Simulation summary

Sc3Au2Sn [Cmmm] / r2SCAN / Sn 5p PDOS per atom integrated over occupied states 3.3 / mean energy of the filled tin 5p states measured from the Fermi level -3.08 eV
Li5AuO4 [C2/m] / r2SCAN / V/N 10.1 A^3/atom
C10H10F2N2O4 [P2_1] / r²SCAN+rVV10 / N 2p PDOS per atom integrated over occupied states 3.7 / DOS-weighted average of E − E_VBM over occupied N 2p states -6.07 eV / F 2p PDOS per atom integrated over occupied states 5.3 / DOS-weighted average of E − E_VBM over occupied F 2p states -5.85 eV
RbRe2O2F9 [P2/c] / r²SCAN+rVV10 / paramagnetic Curie–Weiss temperature -1.4 K
C9H9CrNO7 [Cc] / r²SCAN+rVV10 / n-type DOS effective mass 4.4 mₑ / N_C (300 K) 2.3e+20 cm⁻³ / energy distance from the lowest conduction band to the next 0.08 eV / valence-band hole effective mass 33 mₑ / valence-band density-of-states effective mass 16 mₑ / effective density of states for holes at room temperature 1.6e+21 cm⁻³
InSnF3 [Cm] / r²SCAN+rVV10 / electron band mass 0.71 mₑ
Pb3Bi2O8 [C2/m] / r2SCAN / effective mass of holes in the [10−1] direction 1.7 mₑ / hole effective mass m_h* at 21° from the (001) normal 2.3 mₑ / hole effective mass along b 5.1 mₑ
TcAlGe [I4mm] / r2SCAN / hydrostatic pressure coefficient of the energy gap -0.1 meV/GPa / calculated ∂E_g/∂(ln V) 0.03 eV / calculated slope of the minimum direct gap vs. ln(V/V_0) -1.32 eV / B 189 GPa
Tl2InVCl6 [P-1] / r²SCAN+U+rVV10 / Tl 6s PDOS per atom integrated over occupied states 1.9 / DOS-weighted average of E − E_VBM over occupied Tl 6s states -3.84 eV / Tl 6p PDOS per atom integrated over occupied states 0.7 / In 5s PDOS per atom integrated over occupied states 1.8 / DOS-weighted average of E − E_VBM over occupied In 5s states -2.00 eV / In 5p PDOS per atom integrated over occupied states 0.8
CaAuF6 [P-1] / r2SCAN / formation energy relative to the convex hull 67 meV atom⁻¹ / cohesive energy E_c 3.58 eV per atom / ρ 5.18 g/cm^3 / formation energy with SOC -2.255 eV per atom
Fe2RhAu [I4/mmm] / r2SCAN / density of electronic states at ε_F 0.58 per eV per atom
NiCu4Zn4 [I4/mmm] / r2SCAN / small-sphere absorption in water over the 400–700 nm range 22 μm²/μm³ / small-sphere absorption in water over the 700–1350 nm range 3.1 μm²/μm³
LaWN3 [R3c] / r²SCAN shifted to the HSE06 gap / n_∞ 3.25 / optical permittivity ε_opt 10.6 / refractive index at a wavelength of 589 nm 3.73 / Δn (long-wavelength limit) 0.360 / birefringence at 589 nm 0.514 / direct absorption edge (α = 1 μm⁻¹) 2.33 eV
AgPdCl6 [C2/c] / r²SCAN+rVV10 / V/N 23.8 A^3/atom
Mg4In2Sn3 [P-1] / r2SCAN / N_5s(E_F) of In in states/(eV·In atom) 0.12 / N_5p(E_F) of In in states/(eV·In atom) 0.39 / N_5s(E_F) of Sn in states/(eV·Sn atom) 0.072 / N_5p(E_F) of Sn in states/(eV·Sn atom) 0.47
CsCrSnF6 [Cm] / r²SCAN+U / n-type DOS effective mass 5.1 mₑ / N_C (300 K) 2.9e+20 cm⁻³ / E(next same-spin CB) − E(lowest CB) 0.16 eV / energy separation to the opposite-spin conduction band minimum 0.69 eV / valence-band hole effective mass 4.7 mₑ / valence-band density-of-states effective mass 6.2 mₑ